First-principles data

At the DFT (r2SCAN) level, interstitial H in PdPtIn2 (Fm-3m) shows a single-atom hydrogen binding energy in the host of -0.87 eV, a V(host + one H atom) − V(host) of 6.4 Å³ and a net spin moment change of the simulation cell after inserting one hydrogen atom of 0.00 Bohr magnetons.
According to r2SCAN+U, interstitial H in MgMo2O4 (Fd-3m) has a single-atom hydrogen binding energy in the host of -2.37 eV, a V(host + one H atom) − V(host) of 1.8 Å³ and a net spin moment change of the simulation cell after inserting one hydrogen atom of 1 Bohr magnetons.
According to DFT (r2SCAN), the point defect Hᵢ in bridgmanite (MgSiO₃) has a single-atom hydrogen binding energy in the host of -4.47 eV, a V(host + one H atom) − V(host) of 4.0 Å³ and a net spin moment change of the simulation cell after inserting one hydrogen atom of 1 Bohr magnetons.
According to DFT (r2SCAN), the point defect Hᵢ in tetragonal ordered HfGe₀.₆Si₀.₄O₄ (I-4) has a single-atom hydrogen binding energy in the host of -2.84 eV, a V(host + one H atom) − V(host) of 8.0 Å³ and a net spin moment change of the simulation cell after inserting one hydrogen atom of 1 Bohr magnetons.
According to DFT (r2SCAN), the point defect Hᵢ in tetragonal Co₂FeTi (P4/mmm) has a single-atom hydrogen binding energy in the host of 0.02 eV, a V(host + one H atom) − V(host) of 2.5 Å³, a net spin moment change of the simulation cell after inserting one hydrogen atom of 0.83 Bohr magnetons and a net magnetic moment reduction caused by one added H atom of -0.83 Bohr magnetons.
According to DFT (r2SCAN), the point defect Hᵢ in cubic InNi₄Sc (F-43m) has a single-atom hydrogen binding energy in the host of -0.05 eV, a V(host + one H atom) − V(host) of 3.7 Å³ and a net spin moment change of the simulation cell after inserting one hydrogen atom of 0.00 Bohr magnetons.
At the DFT (r2SCAN) level, the point defect Hᵢ in orthorhombic TaN (Amm2) shows a single-atom hydrogen binding energy in the host of -1.02 eV, a V(host + one H atom) − V(host) of 2.0 Å³ and a net spin moment change of the simulation cell after inserting one hydrogen atom of 0.00 Bohr magnetons.
According to DFT (PBEsol), the point defect Hᵢ in tetragonal Y₄CaSb₄Te (I4/mmm) has a single-atom hydrogen binding energy in the host of -0.64 eV, a V(host + one H atom) − V(host) of 0.7 Å³ and a net spin moment change of the simulation cell after inserting one hydrogen atom of 0.00 Bohr magnetons.
At the DFT (r2SCAN) level, the point defect Hᵢ in cubic AlNiGe (F-43m) shows a single-atom hydrogen binding energy in the host of -0.77 eV, a V(host + one H atom) − V(host) of 3.2 Å³ and a net spin moment change of the simulation cell after inserting one hydrogen atom of 0.00 Bohr magnetons.
According to DFT-LDA, interstitial H in Ni4Ga3Ge4 (R-3m) has a single-atom hydrogen binding energy in the host of -0.59 eV, a V(host + one H atom) − V(host) of 3.3 Å³ and a net spin moment change of the simulation cell after inserting one hydrogen atom of 0.00 Bohr magnetons.
According to DFT (r2SCAN), the point defect Hᵢ in trigonal Mo₃W₂₈N₄₈ (P31m) has a single-atom hydrogen binding energy in the host of 2.25 eV, a V(host + one H atom) − V(host) of 0.0 Å³ and a net spin moment change of the simulation cell after inserting one hydrogen atom of -1.45 Bohr magnetons.
At the DFT (r2SCAN) level, the point defect Hᵢ in rhombohedral Ta₄TiC₅ (R-3m) shows a single-atom hydrogen binding energy in the host of -1.30 eV, a V(host + one H atom) − V(host) of 2.6 Å³ and a net spin moment change of the simulation cell after inserting one hydrogen atom of 0.00 Bohr magnetons.